First-principles data

Within PBEsol, F6ReSr(110) (space group Fm-3m) (9.2 Å film) is found to have a magnetic moment of 0.36 μ_B/atom.
Within LDA, neutral C_i in Al3B2Ru4 (space group P4/mmm) (36-atom cell) is found to have a DOS within ~0.4 eV of EF of 0.303 states/eV per atom.
Ga2SiV5 (space group I4/mcm) was studied in PBEsol, where its C33 equals 276.9 GPa, its C44 equals 88.39 GPa and its VRH Poisson's ratio equals 0.276.
Within MS-B86bl, Bi_Mg (site 1 of 3) in Mg3O8Sc2Si (space group Cm) (1 in 6) is found to have a net magnetic moment of the simulation cell (spin only) of 1 μ_B and a max. atomic spin moment ms of 0.286 μ_B.
The (100) surface of Cs2MoOCl5 (space group I4mm) (14.3 Å film) was studied in HSE06, where its CBM depth below vacuum equals 4.14 eV.
Within PET-OMAD-S+D3(BJ) (machine-learned potential), Cl5CsPb2 (space group Immm) is found to have a polycrystalline shear modulus in the Voigt-Reuss-Hill approximation of 10.91 GPa, an E_Hill of 28.80 GPa, a VRH Poisson's ratio of 0.320, a longitudinal sound velocity vl (polycrystalline) of 2.809 km/s, a transverse elastic wave velocity in the polycrystal of 1.446 km/s and a Debye temperature derived from elastic moduli of 157.2 K.
Within r2SCAN, CoTi2(100) (space group I4/mcm) (5.8 Å film) is found to have a DOS within ~0.2 eV of EF of 1.510 states/eV per atom.
The (001) surface of Ba2AgO4 (space group I4/mmm) (19.3 Å film) was studied in LDA, where its electron work function equals 3.40 eV.
PSe3Sn4(100) (space group I4/mmm) (11.6 Å film) was studied in LDA, where its calculated bandgap energy equals 0.00 eV.
Cr_Fe in CuAl2-type iron digermanide (1 in 8) was studied in PET-OMat-S (machine-learned potential), where its substitution energy equals 0.45 eV.
Ca2Ge3Pd2Sn (space group Cm) was studied in SOGGA, where its DOS within ~0.4 eV of EF equals 0.349 states/eV per atom.
Within WC, a neutral As-on-Se antisite in La4As3Se (space group P2/c) (32-atom cell, from the pure elements) (remark: doubtful: it includes the strain energy of another functional's geometry) is found to have an E_f of 1.23 eV.
AlN5Sc2Y2 (space group C2/m) was studied in WC, where its calculated direct band gap equals 1.015 eV.
Within HSE06, In2P4Sr3(001) (space group Pnnm) (6.4 Å film) is found to have an ionization potential (IP) of 4.18 eV.
Within LDA, K2NiF4-type F4NiRb2 (remark: doubtful) is found to have a calculated widest gap in the density of states around EF of 1.660 eV.
Neutral H_i in Ag2GeSnTe4 (space group Fmm2) (32-atom cell) was studied in HISS, where its DOS within ~0.4 eV of EF equals 0.141 states/eV per atom.